Calculated properties

Within r²SCAN, an ordered substitutional alloy with Cd occupying 1/8 of the Ga sites in GaAs (F-43m, #216) (neutral Ga7CdAs8 cell of symmetry F-43m, in tension along [111], other stresses relaxed) is found to have a shortest interatomic distance d(Ga–As) at the highest stress for pairs that were neighbours before straining of 2.45 angstrom, a max. Ga-As interatomic distance at max. stress (zero-strain neighbor list) of 2.90 angstrom, a shortest interatomic distance d(Cd–As) at the highest stress for pairs that were neighbours before straining of 2.67 angstrom and a max. Cd-As interatomic distance at max. stress (zero-strain neighbor list) of 2.68 angstrom.